V_C near the interface of SiO2 on polar 4H-SiC surfaces (interface model 3), 6.4 Å into the 4H-SiC from interface 1, the Si face, (0001), of 4H-SiC against SiO2, at a site bonded to 4 Si, Fermi level at the VBM of 4H-SiC, against graphite by r²SCAN (remark: one site in one model; not checked against measurements) → E_form(q = +2) 2.32 eV, E_form(q = +1) 3.43 eV, E_form(q = 0) 4.76 eV, E_form(q = -1) 7.01 eV, E_form(q = -2) 9.42 eV
fluorine-terminated m-ZrO2(-111) with a F surface density of 18.0 nm⁻², ligand transfer F* + AlH(CH3)2 → H* + AlF(CH3)2, which hands H to a top Zr atom (originally bonded to 5 F and 3 O), 1.33 nm² cell by transition-state theory on HSE06-D3(BJ)//r²SCAN+rVV10 (remark: r2SCAN+rVV10 missed its lab check on barriers; a higher saddle may lie on the way; a lower path may exist; the products lie above the transition state; the saddle may be that of another motion; the starting site has a lower form; the surface is metastable, as it has a lower form) → log10(k/s⁻¹) from the adsorbed state at 150 °C 3.7, log10(k/s⁻¹) from the adsorbed state at 250 °C 5.4, log10(k/s⁻¹) from the adsorbed state at 350 °C 6.5
wurtzite AlN, germanium-germanium pair (GeAl–GeAl), in its lowest form at each charge by r²SCAN (remark: the pair may not be bound; not checked against measurements) → (0/2+) defect level above the top of the valence band 3.53 eV, dε(+2/0)/dP, referenced to the VBM 22 meV/GPa, linear pressure coefficient of E_CBM − ε(+2/0) 20 meV/GPa
alpha-Al2O3 [R-3c, #167], germanium-hafnium pair (GeAl–HfAl), in its lowest form at each charge by DD-r²SCAN (remark: not checked against measurements) → (2−/1−) defect level above the top of the valence band 8.20 eV, dε(-1/-2)/dP, referenced to the VBM 31 meV/GPa, linear pressure coefficient of E_CBM − ε(-1/-2) 19 meV/GPa